Calculations on interstitial H in amorphous InGaZnO4 of low density (5.53 g/cm³) (168-atom sample no. 8) with HISS (remark: a learned potential made the glass; not checked against measurements) yield a (+1/-1) CTL below the CBM (minimum-energy site for each charge, hydridic H only at -1) of -0.41 eV and a (+1/-1) charge transition level below the conduction band minimum, between the most stable site of each charge state of -0.05 eV.
Calculations on an individual cobalt atom adsorbed on Ru(0001) with 1/4 ML of cobalt embedded in the first atomic layer with PBEsol (remark: the added element's arrangement is assumed) yield a shortest distance to an Co atom at the most stable adsorption site of 2.21 Å, an adatom height at the lowest-energy site, relative to the outermost atom of the clean surface of 1.55 Å, an atoms-in-molecules (AIM) charge at the lowest-energy site of 0.10 e and a magnitude of the adatom's Hirshfeld magnetic moment (spin only) at the lowest-energy site of 1.90 Bohr magnetons.
Calculations on the reaction PH3(g) → PH2* + H* (dissociative adsorption) at two bonded surface atoms (bare Si and bare Si) on otherwise H-covered Si(110) (1.25 nm² cell) with HSE06-D3(BJ)//r2SCAN+rVV10 (remark: not checked against measurements) yield a binding energy before reaction (negative if bound) of -1.24 eV and an overall reaction energy, from the separated reactants to the product of -2.51 eV.
Calculations on a C atom (in C2H6GaO; bonded to 2 H, C and Ga) of the adsorbed product of the step O-GaEt2* + H2O → O-GaEt(OH)* + C2H6 (earlier: GaEt3 binds at O-H and loses Et as C2H6) on α-cristobalite SiO2(101) with 4.9 single silanols per nm² (coverage 0.61 per nm²) with r2SCAN on r2SCAN+rVV10 geometries (remark: the product may have lower forms) yield a net Bader charge of the carbon atom in the ground state of -0.34 e, a q_Bader(C) with the core hole (hole charge included) of -1.18 e and an adsorbate Bader electron gain in the core-hole state (overstates charge transfer) of 0.14.